Calculated properties

At the DFT (PBEsol) level, orthorhombic Ag3Cu3In2 (Pmm2) (+2% uniaxial deformation along [100]) shows a lattice constant a of 2.971 Å, a lattice constant b of 8.605 Å, a lattice constant c of 5.168 Å, a density of 9.351 g/cm³, a mean distance to the nearest neighbour of 2.678 Å and a shortest distance from Ag to its first shell of neighbours of 2.615 Å. At the PBE+U level, rhombohedral Ba3CrMnO6 (R-3c) shows a lattice constant a of 10.25 Å and a lattice constant c of 11.27 Å. At the PBE+D3(BJ) level, trigonal W4S5Te3 (P3m1) (-1% uniaxial deformation along [1-100]) shows a lattice constant a of 3.252 Å, a lattice constant c of 25.54 Å, a density of 9.023 g/cm³, a mean distance to the nearest neighbour of 2.512 Å, a shortest distance from S to its first shell of neighbours of 2.409 Å and a longest distance from S to its first shell of neighbours of 2.435 Å. At the DFT (PBE) level, trigonal TbFe2Al (P-3m1) shows a lattice constant a of 5.301 Å and a lattice constant c of 16.29 Å. At the r2SCAN+D3(BJ) level, W3MoSe3Te5 (Pm) shows a lattice constant a of 6.178 Å, a lattice constant b of 3.403 Å, a lattice constant c of 13.84 Å, a density of 8.708 g/cm³, a mean distance to the nearest neighbour of 2.629 Å and a β of the conventional cell of 93.89 °. According to DFT (PBE), orthorhombic La2Mn2RhSi5 (Ibam) has a lattice constant a of 9.867 Å, a lattice constant b of 12.11 Å and a lattice constant c of 5.792 Å. At the DFT (PBE) level, La2Pb (P63/mmc) shows a lattice constant a of 5.763 Å, a lattice constant c of 6.953 Å, a density of 8.053 g/cm³ and a mean distance to the nearest neighbour of 3.377 Å. At the PBE+D3(BJ) level, MoW3S8 (R3m) (-0.75% biaxial strain in the (0001) plane) shows a lattice constant a of 6.266 Å, a lattice constant c of 18.14 Å, a density of 7.303 g/cm³, a mean distance to the nearest neighbour of 2.400 Å, a shortest distance from S to its first shell of neighbours of 2.399 Å and a longest distance from S to its first shell of neighbours of 2.405 Å. According to DFT (PBEsol), beta-tridymite SiO2 (P63/mmc) has a lattice constant a of 5.254 Å, a lattice constant c of 8.575 Å, a density of 1.946 g/cm³, a mean distance to the nearest neighbour of 1.608 Å, a shortest distance from Si to its first shell of neighbours of 1.608 Å and a longest distance from Si to its first shell of neighbours of 1.609 Å. In the lab, it shows a = 5.03, c = 8.22 Å (high tridymite, high-temperature form) and a density of 2.2 g/cm³ (high tridymite, high-temperature form). At the DFT (PBE) level, orthorhombic LiAgGeO3 (Pmm2) shows a lattice constant a of 3.083 Å, a lattice constant b of 10.68 Å, a lattice constant c of 5.111 Å, a density of 4.647 g/cm³ and a mean distance to the nearest neighbour of 1.870 Å. At the PBE+U level, orthorhombic LiSrEuPb3 (Fmmm) shows a lattice constant a of 7.998 Å, a lattice constant b of 10.49 Å and a lattice constant c of 18.08 Å. At the DFT (PBE) level, monoclinic GaAlO3 (Cm) (+3% uniaxial deformation along [100]) shows a lattice constant a of 12.55 Å, a lattice constant b of 2.987 Å, a lattice constant c of 5.743 Å, a density of 4.599 g/cm³, a mean distance to the nearest neighbour of 1.847 Å and a shortest distance from Al to its first shell of neighbours of 1.790 Å. According to DFT (PBEsol), TiO2 (Pnma) has a lattice constant a of 5.909 Å, a lattice constant b of 3.718 Å, a lattice constant c of 9.033 Å, a density of 2.673 g/cm³, a mean distance to the nearest neighbour of 1.825 Å and a shortest distance from Ti to another atom of 1.770 Å. In experiments on TiO2 (rutile, P42/mnm), the density is 4.1 g/cm³ (powder). At the DFT (PBEsol) level, tetragonal Mn3NiN (manganese nickel nitride) (P4/mmm) shows a lattice constant a of 3.692 Å, a lattice constant c of 3.729 Å, a density of 7.759 g/cm³, a mean distance to the nearest neighbour of 2.003 Å, a shortest distance from N to its first shell of neighbours of 1.846 Å and a longest distance from N to its first shell of neighbours of 1.865 Å. According to r2SCAN meta-GGA, hexagonal Cd3BiNAs2 (P-6m2) (pressurized to 1.5 GPa) has a lattice constant a of 4.359 Å, a lattice constant c of 11.00 Å, a density of 6.514 g/cm³, a mean distance to the nearest neighbour of 2.452 Å, a shortest distance from N to its first shell of neighbours of 2.399 Å and a longest distance from N to its first shell of neighbours of 2.517 Å. According to rev-vdW-DF2, Cd2Si2P3I3 (Cm) has a lattice constant a of 20.87 Å, a lattice constant b of 3.734 Å, a lattice constant c of 6.560 Å, a density of 5.010 g/cm³, a mean distance to the nearest neighbour of 2.596 Å and a β of the conventional cell of 101.9 °. According to rev-vdW-DF2, rhombohedral Tl2GeCl3I3 (R3m) ((0001) biaxial strain, ε = +1.5%) has a lattice constant a of 7.717 Å, a lattice constant c of 17.39 Å, a density of 5.379 g/cm³, a mean distance to the nearest neighbour of 2.735 Å, a shortest distance from Ge to its first shell of neighbours of 2.334 Å and a longest distance from Ge to its first shell of neighbours of 2.334 Å. At the rev-vdW-DF2 level, orthorhombic Ag2HfMoF12 (Cmmm) (+1% uniaxial deformation along [010]) shows a lattice constant a of 7.249 Å, a lattice constant b of 7.343 Å, a lattice constant c of 9.499 Å, a density of 4.717 g/cm³, a mean distance to the nearest neighbour of 1.971 Å and a shortest distance from Ag to its first shell of neighbours of 2.258 Å. At the DFT (PBEsol) level, monoclinic InGaAl2N4 (Pm) (+1.5% uniaxial deformation along [100]) shows a lattice constant a of 5.332 Å, a lattice constant b of 3.210 Å, a lattice constant c of 5.596 Å, a density of 5.107 g/cm³, a mean distance to the nearest neighbour of 1.934 Å and a shortest distance from N to its first shell of neighbours of 1.874 Å. According to r2SCAN+D3(BJ), monoclinic HfZrCl8 (P2) ((001) biaxial strain, ε = -0.75%) has a lattice constant a of 6.148 Å, a lattice constant b of 7.279 Å, a lattice constant c of 6.310 Å, a density of 3.437 g/cm³, a mean distance to the nearest neighbour of 2.379 Å and a shortest distance from Hf to its first shell of neighbours of 2.301 Å. According to DFT (PBE), orthorhombic InAlPAs (Pmm2) ((001) biaxial strain, ε = -1.5%) has a lattice constant a of 4.044 Å, a lattice constant b of 4.072 Å, a lattice constant c of 5.931 Å, a density of 4.212 g/cm³, a mean distance to the nearest neighbour of 2.463 Å and a shortest distance from As to its first shell of neighbours of 2.472 Å. According to DFT (PBE), tetragonal NiCuAl2 (P4/mmm) ((001) biaxial strain, ε = +1.5%) has a lattice constant a of 2.972 Å, a lattice constant c of 5.801 Å, a density of 5.711 g/cm³, a mean distance to the nearest neighbour of 2.536 Å, a shortest distance from Al to its first shell of neighbours of 2.518 Å and a longest distance from Al to its first shell of neighbours of 3.027 Å. At the DFT (PBEsol) level, tetragonal LiZnPO4 (lithium zinc orthophosphate) (I-4) (+2% uniaxial deformation along [001]) shows a lattice constant a of 4.684 Å, a lattice constant c of 7.569 Å, a density of 3.346 g/cm³, a mean distance to the nearest neighbour of 1.673 Å, a shortest distance from Li to its first shell of neighbours of 1.988 Å and a longest distance from Li to its first shell of neighbours of 1.988 Å. According to DFT (PBEsol), HfNb2ZrSi4 (Pmmm) (at 10 GPa) has a lattice constant a of 3.626 Å, a lattice constant b of 4.483 Å, a lattice constant c of 7.546 Å, a density of 7.687 g/cm³, a mean distance to the nearest neighbour of 2.613 Å and a mean distance from the Zr site to its 12 nearest neighbours of 2.814 Å.